DFT results

| crystal | case | method | remark | log10 of the uptake-rate selectivity for bare Si over Si3N4 at 400 °C |
|---|---|---|---|---|
| bare Si(100), with buckled dimers (p(2×2)) versus amorphous Si3N4 with 4.3 NH2 and 4.3 NH per nm² | initial uptake of BCl3 with no inhibitor, precursor supplied at 10 Pa | transition-state theory on optB88-vdW//r²SCAN+rVV10 (no better than guessing on published processes) | r2SCAN+rVV10 missed its lab check on sticking probabilities; first steps on ideal surfaces, not a film's selectivity; one patch of a glass that a learned potential made; the slab has a lower form; this approach missed its lab check on selectivity; uptake on bare Si may be too high | -0.2 |